DFT results

Cd2 Pd5 Tl1 (space group I4/mmm); r²SCAN, harmonic; lowest optical phonon at Γ (negative if imaginary) by r2SCAN 79 cm⁻¹; highest phonon at Γ without the LO shift by r2SCAN 181 cm⁻¹; lowest phonon among the waves that double the cell (negative if imaginary) by r2SCAN 50 cm⁻¹; most imaginary phonon (negative, or 0 if there is none) by r2SCAN 0 cm⁻¹; top of the phonon spectrum by r2SCAN 190 cm⁻¹; mean phonon frequency by r2SCAN 117 cm⁻¹
Mo1 Zn1 (space group Fd-3m); r²SCAN, harmonic; lowest optical phonon at Γ (negative if imaginary) by r2SCAN 76 cm⁻¹; highest phonon at Γ without the LO shift by r2SCAN 310 cm⁻¹; lowest phonon among the waves that double the cell (negative if imaginary) by r2SCAN 48 cm⁻¹; most imaginary phonon (negative, or 0 if there is none) by r2SCAN 0 cm⁻¹; top of the phonon spectrum by r2SCAN 319 cm⁻¹; mean phonon frequency by r2SCAN 170 cm⁻¹
Ag2 Cs2 Te4 Zr1 (space group C222); r²SCAN+rVV10, harmonic; lowest optical phonon at Γ (negative if imaginary) by r2SCAN 39 cm⁻¹; highest phonon at Γ without the LO shift by r2SCAN 230 cm⁻¹; lowest phonon among the waves that double the cell (negative if imaginary) by r2SCAN 23 cm⁻¹; most imaginary phonon (negative, or 0 if there is none) by r2SCAN 0 cm⁻¹; top of the phonon spectrum by r2SCAN 237 cm⁻¹; mean phonon frequency by r2SCAN 94 cm⁻¹
N3 Sc2 Ti1 (space group P-3m1); r²SCAN, harmonic; lowest optical phonon at Γ (negative if imaginary) by r2SCAN 184 cm⁻¹; highest phonon at Γ without the LO shift by r2SCAN 616 cm⁻¹; lowest phonon among the waves that double the cell (negative if imaginary) by r2SCAN 123 cm⁻¹; most imaginary phonon (negative, or 0 if there is none) by r2SCAN 0 cm⁻¹; top of the phonon spectrum by r2SCAN 652 cm⁻¹; mean phonon frequency by r2SCAN 392 cm⁻¹
Ba15 Ca1 F24 O4 (space group Cm); r²SCAN, harmonic; lowest optical phonon at Γ (negative if imaginary) by r2SCAN 61 cm⁻¹; highest phonon at Γ without the LO shift by r2SCAN 382 cm⁻¹; lowest phonon among the waves that double the cell (negative if imaginary) by r2SCAN 48 cm⁻¹; most imaginary phonon (negative, or 0 if there is none) by r2SCAN 0 cm⁻¹; top of the phonon spectrum by r2SCAN 413 cm⁻¹; mean phonon frequency by r2SCAN 183 cm⁻¹
Al2 O6 W1 (space group P-31m); r²SCAN, harmonic; lowest optical phonon at Γ (negative if imaginary) by r2SCAN 263 cm⁻¹; highest phonon at Γ without the LO shift by r2SCAN 879 cm⁻¹; lowest phonon among the waves that double the cell (negative if imaginary) by r2SCAN 107 cm⁻¹; most imaginary phonon (negative, or 0 if there is none) by r2SCAN 0 cm⁻¹; top of the phonon spectrum by r2SCAN 893 cm⁻¹; mean phonon frequency by r2SCAN 460 cm⁻¹
Hg1 Mg26 Se27 (space group Fm-3m); r²SCAN, harmonic; lowest optical phonon at Γ (negative if imaginary) by r2SCAN 52 cm⁻¹; highest phonon at Γ without the LO shift by r2SCAN 331 cm⁻¹; most imaginary phonon (negative, or 0 if there is none) by r2SCAN 0 cm⁻¹; top of the phonon spectrum by r2SCAN 334 cm⁻¹; mean phonon frequency by r2SCAN 162 cm⁻¹; ratio of the lowest phonon gap's upper edge to its lower (1 if there is no gap) by r2SCAN 1
Li1 Ne63 (space group Fm-3m); harmonic phonons (r²SCAN+rVV10, with PBEsol's Born charges); lowest optical phonon at Γ (negative if imaginary) by r2SCAN 24 cm⁻¹; highest phonon at Γ without the LO shift by r2SCAN 151 cm⁻¹; most imaginary phonon (negative, or 0 if there is none) by r2SCAN 0 cm⁻¹; top of the phonon spectrum by r2SCAN 151 cm⁻¹; mean phonon frequency by r2SCAN 72 cm⁻¹; ratio of the lowest phonon gap's upper edge to its lower (1 if there is no gap) by r2SCAN 1.14
Ba3Pd4Bi4 (space group Immm); r²SCAN+rVV10, harmonic; lowest optical phonon at Γ (negative if imaginary) by r2SCAN -39 cm⁻¹; highest phonon at Γ without the LO shift by r2SCAN 168 cm⁻¹; lowest phonon among the waves that double the cell (negative if imaginary) by r2SCAN -38 cm⁻¹; most imaginary phonon (negative, or 0 if there is none) by r2SCAN -39 cm⁻¹; top of the phonon spectrum by r2SCAN 168 cm⁻¹
SrIr3B2 (space group P6/mmm); r²SCAN, harmonic; lowest optical phonon at Γ (negative if imaginary) by r2SCAN 92 cm⁻¹; highest phonon at Γ without the LO shift by r2SCAN 642 cm⁻¹; lowest phonon among the waves that double the cell (negative if imaginary) by r2SCAN 74 cm⁻¹; most imaginary phonon (negative, or 0 if there is none) by r2SCAN 0 cm⁻¹; top of the phonon spectrum by r2SCAN 693 cm⁻¹; mean phonon frequency by r2SCAN 261 cm⁻¹
B2 Fe6 Ga1 (space group Immm); r²SCAN, harmonic; lowest optical phonon at Γ (negative if imaginary) by r2SCAN 78 cm⁻¹; highest phonon at Γ without the LO shift by r2SCAN 819 cm⁻¹; lowest phonon among the waves that double the cell (negative if imaginary) by r2SCAN 63 cm⁻¹; most imaginary phonon (negative, or 0 if there is none) by r2SCAN 0 cm⁻¹; top of the phonon spectrum by r2SCAN 821 cm⁻¹; mean phonon frequency by r2SCAN 275 cm⁻¹
cubic lanthanum aluminate; r²SCAN, harmonic; lowest optical phonon at Γ (negative if imaginary) by r2SCAN 156 cm⁻¹; highest phonon at Γ without the LO shift by r2SCAN 664 cm⁻¹; lowest phonon among the waves that double the cell (negative if imaginary) by r2SCAN -106 cm⁻¹; most imaginary phonon (negative, or 0 if there is none) by r2SCAN -106 cm⁻¹; top of the phonon spectrum by r2SCAN 787 cm⁻¹
C2 Hf2 Ta1 (space group C2/c); r²SCAN, harmonic; lowest optical phonon at Γ (negative if imaginary) by r2SCAN 93 cm⁻¹; highest phonon at Γ without the LO shift by r2SCAN 667 cm⁻¹; lowest phonon among the waves that double the cell (negative if imaginary) by r2SCAN 52 cm⁻¹; most imaginary phonon (negative, or 0 if there is none) by r2SCAN 0 cm⁻¹; top of the phonon spectrum by r2SCAN 667 cm⁻¹; mean phonon frequency by r2SCAN 324 cm⁻¹
As3 Cd3 La1 (space group Cmcm); r²SCAN, harmonic; lowest optical phonon at Γ (negative if imaginary) by r2SCAN 10 cm⁻¹; highest phonon at Γ without the LO shift by r2SCAN 227 cm⁻¹; lowest phonon among the waves that double the cell (negative if imaginary) by r2SCAN 9 cm⁻¹; most imaginary phonon (negative, or 0 if there is none) by r2SCAN 0 cm⁻¹; top of the phonon spectrum by r2SCAN 239 cm⁻¹; mean phonon frequency by r2SCAN 118 cm⁻¹
Bi1 Cd7 Hg8 O16 (space group C2/m); r²SCAN, harmonic; lowest optical phonon at Γ (negative if imaginary) by r2SCAN 34 cm⁻¹; highest phonon at Γ without the LO shift by r2SCAN 631 cm⁻¹; lowest phonon among the waves that double the cell (negative if imaginary) by r2SCAN 9 cm⁻¹; most imaginary phonon (negative, or 0 if there is none) by r2SCAN 0 cm⁻¹; top of the phonon spectrum by r2SCAN 674 cm⁻¹; mean phonon frequency by r2SCAN 234 cm⁻¹
Zr5ZnSb2 (space group I4/mcm); r²SCAN, harmonic; lowest optical phonon at Γ (negative if imaginary) by r2SCAN 74 cm⁻¹; highest phonon at Γ without the LO shift by r2SCAN 271 cm⁻¹; lowest phonon among the waves that double the cell (negative if imaginary) by r2SCAN 46 cm⁻¹; most imaginary phonon (negative, or 0 if there is none) by r2SCAN 0 cm⁻¹; top of the phonon spectrum by r2SCAN 272 cm⁻¹; mean phonon frequency by r2SCAN 149 cm⁻¹